Computed values

Q: What does PBE0-D3(BJ)//ωB97X-D3(BJ) give for the protolysis of Ti(CH$_3$CH(CH$_3$)O)4 by HCl in the gas phase, giving Ti(CH$_3$CH(CH$_3$)O)3Cl and CH$_3$CH(CH$_3$)OH (remark: the same calculation in ωB97M-V missed its lab check on activation energies; the saddle lies below the separated products)?
A: The Δ‡H at 298 K (singlet PES, referenced to separated reactants) is -39.0 kJ/mol.

Task: estimate the r2SCAN + one-dimensional multiphonon theory with HSE06 coupling result for Mn substituting for Sn in rutile tin dioxide (P4$_2$/mnm) (net spin 3 μB at charge 0 and 4 μB at charge -1) (remark: one charge would lose its carrier to a band; other routes probably dominate; such values missed their lab check badly, and real capture can be far faster).
Answer: hole capture cross section by direct multiphonon emission at 300 K for the defect in charge state -1 7.6e-22 cm²

Q: What does LAK on r2SCAN geometries give for an O atom (of a hydroxyl; neighbours Ga at 1.85 Å (which has 5 O), Zn at 1.94 Å (4 O); H at 0.989 Å; 0.99 Å from the defect) at an O vacancy holding two H (charge +2; as one H on metal and a hydroxyl; the missing O was bonded to 3 Ga and 1 Zn; nearest metals Ga at 1.8 Å, Ga at 2.0 Å, Ga at 2.4 Å, Zn at 2.7 Å and Ga at 3.5 Å) in amorphous In-Ga-Zn oxide (In:Ga:Zn = 1:4:1) (remark: such values missed their lab check; a learned potential made the glass; the sign means little, as η is near 1)?
A: The ¹⁷O quadrupole coupling C_Q (eQV_zz/h) is 5.72 MHz and the quadrupolar asymmetry parameter η$_Q$ is 0.98.

Q: What does harmonic transition-state theory on r2SCAN+rVV10//rev-vdW-DF2 give for the reaction H2O* → OH* + H* on Ru(10-15) precovered with 1.2 dmbd per nm² (1.69 nm² cell, dmbd: 2,3-dimethylbutadiene) (remark: the same calculation in rev-vdW-DF2 missed its lab check on clean surfaces' barriers)?
A: The base-10 logarithm of the forward reaction rate constant in s⁻¹ at 200 °C is 9.3, the base-10 logarithm of the forward reaction rate constant in s⁻¹ at 300 °C is 9.9, the base-10 logarithm of the forward reaction rate constant in s⁻¹ at 400 °C is 10.3 and the 300 °C reverse rate constant per site at unit coverages, log10(k/s⁻¹) is 0.3.

Q: What does optB88-vdW//rev-vdW-DF2 give for SiH$_3$CH$_3$* → SiH$_2$CH$_3$* + H* on Si-terminated RhSi(011) (MnP type, b < a < c) with 20.2 Rh nm⁻² preadsorbed (1.58 nm² cell) (remark: the same calculation in rev-vdW-DF2 missed its lab check on clean surfaces' barriers; it may split as it lands; the saddle has no imaginary mode on a rigid slab; the saddle is mainly another motion than the bond's breaking; further bonds break past the saddle)?
A: The E$_a$ from the adsorbed reactant is 0.02 eV.

Task: estimate the r2SCAN meta-GGA result for Os diffusion via vacancies in vanadium aluminum carbide (P6$_3$/mmc) (on Al's site, paired with a vacancy of Al) (remark: this method missed its lab check; diffusion in real samples may be far faster).
Answer: equilibrium-vacancy diffusion activation energy with μ_Al set to bulk Al 4.36 eV

Q: What does r2SCAN meta-GGA give for C$_{i}$ migration in pentatitanium trisilicide (P6$_3$/mcm) (at the highest saddle for diffusion in three dimensions, C next to 2 Si and 3 Ti)?
A: The q$_{Bader}$(C) is -2.18 e and the carbon atomic volume V from Bader partitioning is 12.9 Å3.

Task: estimate the r2SCAN meta-GGA result for O trapped at a vacancy of W in WN (Pm-3m) (O next to 3 W, host N displaced off the lattice sites) (remark: not checked against measurements; the lowest interstitial has a host atom off its site, which may take a high barrier to reach; in the undisturbed crystal it would dissolve less, bind to vacancies much more strongly and perhaps move faster).
Answer: binding energy of interstitial oxygen to the vacancy excluding ZPE (positive for attraction) 2.36 eV and ZPE-corrected binding energy of interstitial oxygen to the vacancy (positive for attraction) 2.36 eV